Calculated properties

[r2SCAN] UIrGe₂ in Immm, #71: E_f = -0.64 eV/atom
[r2SCAN] κ-Zr₉Mo₄P: D(E_F) = 0.71 per eV per atom
[r2SCAN] Sr₃Ag₂Au₃ in Cmcm, #63: average atomic basin volume of strontium from Bader analysis = 20.4 Å³, average atomic basin volume of silver from Bader analysis = 25.6 Å³, average atomic basin volume of gold from Bader analysis = 32.7 Å³
[r2SCAN] Sr₃LaPd₄ in P4/mmm, #123: ħω_p (intraband, unscreened) = 3.87 eV, minimum principal-axis bare plasma energy ħω_p,min = 3.53 eV, lowest plasmon frequency = 9.80 eV, Q_LSP (−ε′/ε″) at 633 nm = 0.37, opaque-surface solar absorptance α_sol = 44 %, daylight transmission at 10 nm thickness = 35 %